We ran revPBE on iridium dioxide(001) (space group Pa-3) (4.9 Å thin film) (remark: doubtful: it includes the strain energy of another functional's geometry) and found that its surface energy σ is 1.36 J m⁻².
When Ni substituting for Ag in LiAg2 (space group P-3m1) (1 in 18) is calculated with DFT (PBE), the unit-cell edge length a is 2.916 Å, the unit-cell parameter c is 6.762 Å, the mean dopant–neighbour distance over the 12 closest atoms is 2.829 Å and the per-atom volume change ΔV/V0 is -1.922 %.
We ran DFT (PBEsol) on a (100) film of K2Au3 (about 7 Å thick, with Ni for the outermost Au) (remark: doubtful) and found that its mean density of states in a window of roughly ±0.2 eV centred on EF is 1.353 states/eV per atom.
We ran DFT (PBEsol) on a neutral vacant Ga site (Va_Ga) in GaInN3Sc (space group Imm2) (biaxial ε∥ = -2.4% on (001) ≡ {001}_tet, 30 atoms/cell, μi from the pure elements) and found that its E_form is 7.47 eV.
When Se substituting for S in CoS2 (space group Pa-3) (12.5% Se) is calculated with DFT (PBEsol), the mean density of states in a window of roughly ±0.4 eV centred on EF is 0.635 states/eV per atom, the electron spin polarization in an energy window around EF is 11.83 % and the highest spin magnetic moment among all atomic sites is 0.729 μ_B.
We ran DFT (PBEsol) on the (110) surface of BN (space group F-43m) (11.5 Å film) and found that its conduction band minimum below the vacuum level is 4.31 eV. When BN (cubic, F-43m) is measured, the electron affinity is -0.3 eV.
We ran DFT-LDA on ordered Ag3CrO4Br0.5Cl0.5 (space group P4mm) (remark: doubtful) and found that its average electronic part of the relative permittivity is 7.885 and its long-wavelength index of refraction (isotropic average) is 2.808.
When CsYHgS3 (space group Cmcm) is calculated with vdW-DF-cx, the enthalpy of formation is -1.63 eV per atom.
When a nanosheet of copper iodide (space group P3m1) (thickness of 4 layers) is calculated with DFT-LDA, the computed band gap Eg is 1.48 eV. As measured, bulk CuI (γ, F-43m) has a band gap of 3.1 eV (direct).
We ran DFT (PBE) on In2ScGaAl4N8 (space group Cm) and found that its ΔE_mix vs. Pm InGaAl2N4 and Pm InScAl2N4 is 6.480 meV per atom.
We ran DFT (PBE) on Pd2Pt(001) (space group I4/mmm) (17.8 Å thin film) and found that its workfunction is 5.04 eV.
We ran DFT (PBEsol) on N3NbZr2 (space group P-3m1) and found that its mean density of states in a window of roughly ±0.2 eV centred on EF is 0.377 states/eV per atom.